crystal	symmetry	case	theory	remark	result
Fe2CoIr6	P-31m	-	PBEsol+DMFT	-	highest long-lived on-site d-electron moment in the paramagnetic (PM) phase 1.956 μ_B; largest instantaneous d-shell magnetic moment 2.475 μ_B; ratio of the quasiparticle effective mass to the band mass 2.614
RhSn2	Fm-3m	on the lattice of PtSn2	PBEsol+DMFT	-	highest long-lived on-site d-electron moment in the paramagnetic (PM) phase 0.000 μ_B; largest instantaneous d-shell magnetic moment 1.125 μ_B; ratio of the quasiparticle effective mass to the band mass 1.035
Mg2NiO3	Immm	under uniaxial strain of -1.5% in the [100] direction	PBEsol+DMFT	-	highest long-lived on-site d-electron moment in the paramagnetic (PM) phase 1.881 μ_B; largest instantaneous d-shell magnetic moment 1.910 μ_B
Ti3Zn	Pm-3n	-	PBEsol+DMFT	-	highest long-lived on-site d-electron moment in the paramagnetic (PM) phase 0.213 μ_B; largest instantaneous d-shell magnetic moment 1.702 μ_B; ratio of the quasiparticle effective mass to the band mass 1.249
WZr4TiN6	P4mm	-	PBEsol+DMFT	-	highest long-lived on-site d-electron moment in the paramagnetic (PM) phase 0.095 μ_B; largest instantaneous d-shell magnetic moment 1.424 μ_B; ratio of the quasiparticle effective mass to the band mass 1.044
TiWPtAl3	Amm2	-3% uniaxial strain along [010], other dimensions held	PBEsol+DMFT	-	highest long-lived on-site d-electron moment in the paramagnetic (PM) phase 0.079 μ_B; largest instantaneous d-shell magnetic moment 1.601 μ_B; ratio of the quasiparticle effective mass to the band mass 1.075
TiCo2Ga	Fm-3m	+1.5% biaxial strain in the (001) plane	PBEsol+DMFT	-	highest long-lived on-site d-electron moment in the paramagnetic (PM) phase 0.383 μ_B; largest instantaneous d-shell magnetic moment 1.577 μ_B; ratio of the quasiparticle effective mass to the band mass 1.749
HfZr2VN4	P2/m	-	PBEsol+DMFT	-	highest long-lived on-site d-electron moment in the paramagnetic (PM) phase 1.837 μ_B; largest instantaneous d-shell magnetic moment 2.366 μ_B
Cu2MoBr6	R-3	+1.2% isotropic strain within the (0001) plane	PBEsol+DMFT	-	highest long-lived on-site d-electron moment in the paramagnetic (PM) phase 2.157 μ_B; largest instantaneous d-shell magnetic moment 2.620 μ_B
PtRhCuAl	P4_2/mmc	-	PBEsol+DMFT	-	highest long-lived on-site d-electron moment in the paramagnetic (PM) phase 0.069 μ_B; largest instantaneous d-shell magnetic moment 1.120 μ_B; ratio of the quasiparticle effective mass to the band mass 1.074
CoAgTe4	P2/m	at 1.5 GPa	PBEsol+DMFT	-	highest long-lived on-site d-electron moment in the paramagnetic (PM) phase 0.105 μ_B; largest instantaneous d-shell magnetic moment 1.345 μ_B; ratio of the quasiparticle effective mass to the band mass 1.108
Ba2LaRuO6	R-3	-2% uniaxial strain along [11-20]	PBEsol+DMFT	not the ground state	highest long-lived on-site d-electron moment in the paramagnetic (PM) phase 2.388 μ_B; largest instantaneous d-shell magnetic moment 2.699 μ_B
ordered Hf0.75Ti0.25P	P3m1	-	PBEsol+DMFT	-	highest long-lived on-site d-electron moment in the paramagnetic (PM) phase 0.098 μ_B; largest instantaneous d-shell magnetic moment 1.604 μ_B; ratio of the quasiparticle effective mass to the band mass 1.063
Ta2Ni	Fmmm	-	PBEsol+DMFT	-	highest long-lived on-site d-electron moment in the paramagnetic (PM) phase 0.064 μ_B; largest instantaneous d-shell magnetic moment 1.044 μ_B; ratio of the quasiparticle effective mass to the band mass 1.093
tetragonal MoO2	-	-	PBEsol+DMFT	-	highest long-lived on-site d-electron moment in the paramagnetic (PM) phase 1.590 μ_B; largest instantaneous d-shell magnetic moment 2.103 μ_B
Cr2MoRh6Pt3	C2/m	-	PBEsol+DMFT	-	highest long-lived on-site d-electron moment in the paramagnetic (PM) phase 2.922 μ_B; largest instantaneous d-shell magnetic moment 3.357 μ_B